Calculated properties

| Crystal | Case | Functional | Remark | Lowest resonance frequency in phonon scattering from the phase shifts, including broad resonances [THz] |
|---|---|---|---|---|
| c-BN | As interstitial, q = +3 | PBEsol (partly with r2SCAN force constants) + T-matrix | not checked against measurements; the defect's scattering is probably a little low; a charged defect's resonance can depend on the cell's size | 7.7 |